Simulation summary

formula & symmetry & case & functional & remark & result \\
\hline
orthorhombic ordered CdSe$_{0.25}$S$_{0.75}$ & Pmn2$_1$, No. 31 & interstitial oxygen atom & the study of a defect (r²SCAN, against HSE06's band edges) & - & defect's formation energy in mid-gap, under the growth that favours it 1.95 eV; interstitial's formation energy in mid-gap, from its element 0.05 eV \\
monoclinic ScBiSe$_3$ & P2$_1$/m, No. 11 & - & DFT (r2SCAN) & no self-trapped carrier was found & electron self-trapping energy 0.00 eV; self-trapping energy of an electron on a metal or metalloid 0.00 eV \\